DFT results

compound	symmetry	case	theory	remark	E_rel (reference: C2 ordering, 67% unlike pairs) [meV per atom]
Mg2SiGeP2As2	No. 1	P1 order with 58% unlike pairs	MS1	doubtful: it includes the strain energy of another functional's geometry	-0.704